Q: What does one-shot HSE06 on r2SCAN+rVV10 orbitals and geometries give for a vacuum-separated ZrO2 (001) slab containing 4 cation planes and constructed from the non-centrosymmetric orthorhombic structure (space group Pca2_1) (polar axis [001], substitutions of 2 F for one O, 2 per side per 27 Å², surfaces named by the polarization before relaxation) (remark: not checked against measurements)?
A: The bulk energy difference ΔE, parent phase minus monoclinic (P21/c) phase is 62.4 meV per cation.

Q: What does RPBE give for S substituting for Rh at the Σ3 (112)[1-10] symmetric tilt grain boundary in RhAl with the CsCl structure (1 solute atom per 0.87 nm²) (remark: not checked against measurements)?
A: The Rice-Wang embrittlement energy per solute atom, signed negative for embrittlers and positive for cohesion enhancers, solute at its lowest-energy site on either fracture surface is -2.74 eV.

Q: What does r2SCAN with HSE06 band edges give for molybdenum on the silicon site in 3C-SiC [F-43m] (growth conditions chosen to minimise the dopant's formation energy, chemical potentials of -0.3 eV (Mo) and -0.57 eV (Si) referenced to the elements) (remark: the defect may not keep this charge in a larger cell; not checked against measurements)?
A: The E_f(q = -1, EF = E_VBM) is 6.53 eV.

Q: What does TASK on r2SCAN geometries give for InGaZnO4 (R3m) with Zr on 6.25% of the Zn sites (7.7×10²⁰ cm⁻³) (crystal with Ga and Zn in separate layers, periodic array of neutral dopants, at the undoped r2SCAN lattice, no spin-orbit coupling) (remark: not checked against measurements)?
A: The height of the Fermi level above the conduction band bottom for rigid-band doping of the pure crystal to the same free-electron density is 1.326 eV and the DOS at the Fermi level in the rigid-band approximation (undoped host, same electron density) is 2.2e+21 per eV per cm³.

Task: estimate the r2SCAN-D4//ωB97X-D3(BJ) result for the gas-phase dissociative electron attachment e⁻ + VO(OiPr)2 → V(OiPr)2⁻ + O (remark: not checked against measurements).
Answer: minimum energy thermochemically required for the reaction at 0 K 6.32 eV

Task: estimate the rev-vdW-DF2 result for TiCl4 adsorbed on bare C54-TiSi2(001) (coverage 0.64 per nm², reacted: split into TiCl3 (on Si and Ti) and Cl (on Ti), 1 Ti-Cl bond opened) (remark: the thin slab distorts; the surface is metastable, as it has a lower form).
Answer: closest bonding distance of adsorbate Cl to surface Ti 2.27 Å

Q: What does HSE06 on r2SCAN geometries give for an O atom (bonded to 1 In and 2 Ga at 1.83 to 2.21 Å) in amorphous InGaZnO4 (cooled at 3 K/ps) (defect-free, quenched sample 7) (remark: such values missed their lab check; a learned potential made the glass)?
A: The ¹⁷O quadrupolar coupling constant C_Q is 5.47 MHz.

Task: estimate the r2SCAN + defect scattering theory result for a carbon interstitial defect in Mo [Im-3m].
Answer: Δρ0/c in the dilute limit 5.50 μΩ cm per at.%

Q: What does ωB97M-V/SMD//B3LYP-D4 with no outer waters give for the aqueous species GaF5²⁻ (trigonal bipyramid, spin singlet)?
A: The WBI_min(Ga–F) is 0.47 and the highest gallium–fluorine Wiberg bond order is 0.51.

Q: What does r²SCAN give for an O atom (bonded to 2 Ga and 2 Zn at 1.90 to 2.12 Å) in amorphous Ga-Zn mixed oxide with a molar Ga-to-Zn ratio of 2:1 (pristine, quenched model 1) (remark: such values missed their lab check; a learned potential made the glass)?
A: The ¹⁷O quadrupolar coupling constant C_Q is -2.29 MHz and the asymmetry ηQ of the quadrupole coupling tensor is 0.31.

Q: What does r2SCAN+rVV10 give for the reaction B-O + HF → B-F + H-O of one molecule with one B-O bond in borosilicate glass (BSG) with 4 B atoms per 15 Si atoms (Si30B8O72 cell) (for cleavage of one typical 1.36 Å bond between the B under attack (bound to 3 O) and the departing O (bound to 1 B and 1 Si, bond angle 145°)) (remark: this method missed its lab check on reaction energies; the glass is a bond-switching model; the attacked bond doesn't fully break)?
A: The energy of reaction from the separated gas molecule and glass, negative when energetically favored is -0.19 eV.

Task: estimate the GGA-PBEsol result for a single W adatom on a pseudomorphic Pt monolayer on W(110) (remark: the same calculation in r2SCAN+rVV10 missed its lab check on metal adatoms; the added element's arrangement is assumed).
Answer: adsorption energy referenced to the isolated gas-phase atom (negative if bound) -5.946 eV

Task: estimate the B2GP-PLYP-D3(BJ)//ωB97X-D3(BJ) result for gaseous HNEt2 (name: diethylamine).
Answer: first vertical ionization energy 8.69 eV and AIE 7.94 eV

Task: estimate the scalar-relativistic PBE0 result for an isolated pair of neutral As and Sr atoms (lowest electronic state found, head-on collision, by centre-of-mass energy) (remark: not checked against measurements).
Answer: distance of closest approach at 1 eV 2.104 Å, distance of closest approach at 3 eV 1.952 Å, distance of closest approach at 10 eV 1.698 Å, distance of closest approach at 30 eV 1.419 Å, distance of closest approach at 100 eV 1.117 Å and distance of closest approach at 300 eV 0.849 Å

Q: What does GGA-PBEsol give for wurtzite AlN with 33.3% Lu on the cation sublattice ((0001) film, biaxial strain ε = -2%, one quasi-random cation arrangement in an Al32Lu16N48 cell) (remark: the same calculation in HSE06 missed its lab check)?
A: The calculated bandgap (counting any defect levels) is 3.11 eV.

Q: What does RPBE//r2SCAN+rVV10 give for initially bare Ge(100), with buckled dimers (p(2×2)), after adsorbing 12.5 H per nm² (1.28 nm² cell) (remark: a rebuilt layer, which a real surface needn't reach; r2SCAN+rVV10 missed its lab check on level shifts)?
A: The vacuum level offset between the modified and unmodified surfaces (modified minus unmodified), referenced to the bulk-like region of the slab is -0.09 eV.

Q: What does transition-state theory on r2SCAN+rVV10 give for the reaction Si(nPr)(OMe)3 → C6H15O3Si* + H* (by C-H scission; Si(nPr)(OMe)3 = trimethoxy(propyl)silane) on bare Cu(111) surface (in-plane cell area 1.48 nm², pressure of the gas 10 Pa) (remark: this method missed its lab check on sticking probabilities; with estimated vibrations)?
A: The Arrhenius Ea of the reaction from the adsorbed state at 250 °C is 1.20 eV, the lg(A/s⁻¹) for the forward reaction of the adsorbed reactant, T = 250 °C is 12.2, the log10 k_fwd (k_fwd in s⁻¹, adsorbed reactant) at 250 °C is 0.6, the log10(k_−1/s⁻¹) for the reverse step at 250 °C is 5.9 and the log10 of the reaction probability at 250 °C is -6.5.

Task: estimate the r²SCAN result for fluorine on the oxygen site next to nitrogen on the oxygen site in alpha-Al2O3 [R-3c] (lowest formation energy configuration for each q) (remark: the supercell may bias an open shell's anisotropy; not checked against measurements).
Answer: lowest of the three principal elastic dipole components, charge +1, Fermi level pinned to the VBM (positive = lattice dilation) -0.6 eV, intermediate principal value of the elastic dipole tensor (positive = expansive) for charge state +1, Fermi level at the VBM 6.6 eV and highest elastic dipole principal value for the defect with charge +1, Fermi level at the top of the valence band (expansion positive) 12.6 eV

Task: estimate the HSE result for boron on the gallium site next to boron on the gallium site in GaN (charge +1, spin 1/2, about C1 symmetry, nucleus: Ga with 4 N at 1.93 to 1.99 Å, 4.36 Å from the atom with the most spin).
Answer: CQ(⁶⁹Ga) 8.96 MHz, asymmetry of the EFG tensor 0.86, local spin population from Voronoi analysis 0.013 electrons, s-projected spin magnetization within the atom's PAW sphere 0.002 electrons, site-projected net spin of p character (PAW sphere) 0.011 electrons and d contribution to the site's PAW-sphere spin magnetisation 0.002 electrons

Q: What does PBEsol on r2SCAN geometries give for Te replacing Ag at the peak of the γ-surface path for a 1/6[11-2] displacement on (111) in Ag [Fm-3m] (remark: not checked against measurements)?
A: The segregation energy at the site closest to the fault plane (negative = bound) is -0.134 eV.

Task: estimate the transition-state theory on optB88-vdW//r2SCAN+rVV10 result for octylphosphonic acid adsorbed on bare TiN(100) (1.78 nm² cell) (remark: not checked against measurements; crowded by its periodic images; the adsorbed molecule has all but reacted).
Answer: Arrhenius E_des for intact molecular desorption at 250 °C 2.01 eV, log10 of the rate coefficient for molecular desorption in s⁻¹ at 150 °C -1.1, log10 of the rate coefficient for molecular desorption in s⁻¹ at 250 °C 3.5, log10 of the rate coefficient for molecular desorption in s⁻¹ at 350 °C 6.6 and log10 of the rate coefficient for molecular desorption in s⁻¹ at 450 °C 8.8

Task: estimate the LC-ωPBE-D3(BJ)/SMD//B3LYP-D4 result for the oxidation of the SiGe model compound Si(GeH3)F2–H at the Si–H bond with HO2⁻ in aqueous solution (3 additional explicit water molecules, 1 M etchant, stepwise oxidation) (remark: this method missed its lab check; no saddle was found, so a constrained structure stands in for it).
Answer: Gibbs energy of activation Δ‡G for TS1 measured from the isolated reactants (formation of the Si-O bond, 25 °C) 28.2 kJ/mol

Task: estimate the r2SCAN+rVV10 result for a vacuum-separated HfO2 (010) slab containing 6 cation layers and constructed from the monoclinic structure (space group P21/c) (adsorbate density 1 HCl/26 Å² on each face) (remark: not checked against measurements).
Answer: surface stress f along the 5.09 Å cell axis (f > 0 for tension) -0.70 N/m, transverse surface stress (90° to the 5.09 Å cell axis, tensile > 0) 0.63 N/m and magnitude of the surface shear stress along the 5.09 Å cell edge 2.29 N/m

Task: estimate the r²SCAN result for purple plague (Al2Au).
Answer: cell parameter a 6.0121 Å
As measured, Al2Au (Fm-3m) has a = 6 Å (face-centred cubic).

Task: estimate the transition-state theory on rev-vdW-DF2 on r2SCAN+rVV10 geometries result for one H2O molecule in amorphous Si44O66 cell representing SiOₓ at x = 1.5 (remark: not checked against measurements; the glass is a bond-switching model; may hold only below about 10^2 Pa; uncertain by an order of magnitude or more; a real film may be far more permeable).
Answer: base-10 logarithm of the dilute-gas permeability P in mol/(m s Pa) at 25 °C, median across 5 cells -23.4

Task: estimate the HSE06 on r2SCAN+rVV10 geometries result for HfO2 (polar orthorhombic, No. 29) doped with Gd on 3.12% of cation sites and F on 1.56% of anion sites (0 GPa, one Hf31GdO63F quasirandom supercell, spatially uniform +P to −P switching, tetragonal pathway) (remark: not checked against measurements).
Answer: polarization switching barrier 76.7 meV per formula unit

Q: What does r²SCAN give for interfacial Si at coincident Mo(110)/w-AlN(000-1) (N-terminated) (solute occupying the most open Mo site, one per 0.84 nm², surface cells matched 6:5, rotated by 19.5°, AlN strained 1.4% and -0.6%) (remark: not checked against measurements; an idealized interface, with no sites tried inside the AlN)?
A: The dopant or impurity segregation energy, bulk Mo substitutional site as zero (negative if trapped) is 0.06 eV.

Task: estimate the r²SCAN result for interstitial silver (Ag(i)) diffusion in MoN [Pnma] (axes b < c < a).
Answer: Bader charge on Ag at the saddle point 0.39 e, m_Ag at the TS 0.0 μB, defect relaxation volume in the saddle-point configuration 27.5 Å3, nearest silver-nitrogen distance at the transition state 2.02 Å and nearest silver-molybdenum distance at the transition state 2.33 Å

Q: What does ωB97M-V//PBE0-D3(BJ) in PySCF give for the gas-phase reaction TeH(OtBu) → TeH(OH) + Me2C=CH2 (remark: not checked against measurements)?
A: The one-step enthalpy of the transition state relative to the reactants at 298 K is 227.0 kJ/mol.

Q: What does a collision-limit estimate on PBE0-D3(BJ) give for the gas-phase reaction Mg(OEt)2 → Mg(OEt) + OEt (remark: not checked against measurements)?
A: The upper-bound log10 k(p→∞) at 200 °C, with k in s⁻¹ is -21.0, the upper-bound log10 k(p→∞) at 300 °C, with k in s⁻¹ is -13.9 and the upper-bound log10 k(p→∞) at 400 °C, with k in s⁻¹ is -9.0.

Q: What does PBE0-D3(BJ)//ωB97X-D3(BJ) give for free-electron attachment to vapor-phase CF3CH=CHCF3 with dissociation into CF3CHCCF3 and H⁻ (parent molecule: (E)-1,1,1,4,4,4-hexafluoro-2-butene) (remark: not checked against measurements)?
A: The minimum energy thermochemically required for the reaction at 0 K is 4.16 eV.

Task: estimate the ωB97M(2)//PBE0-D3(BJ) result for the gas-phase reaction Zr(NiPr2)4 → Zr(NHiPr)(NiPr2)3 + propene (remark: not checked against measurements).
Answer: one-step enthalpy of the transition state relative to the reactants at 298 K 271.7 kJ/mol